DFT results

the CF₅NOS (001) surface (space group Pnma) was studied in r²SCAN+rVV10, where its γ_surf equals 0.1 J/m^2.

the Al₃AuHf₂ (11-20) surface (space group R-3m) was studied in r2SCAN, where its γ_surf equals 1.8 J/m^2.

Within r²SCAN+rVV10, the HoLiS₂ (10-14) surface (space group R-3m) is found to have a γ_surf of 0.7 J/m^2.

Mg2Ti4O9 (space group P-3c1) was studied in r2SCAN, where its density equals 4.16 g/cm^3, its formation energy ΔEcp relative to the most competing phases equals 19 meV/atom, its cohesive energy (E_coh) equals 6.38 eV/atom and its electronic density of states at the Fermi level N(EF) equals 0.17 per eV per atom.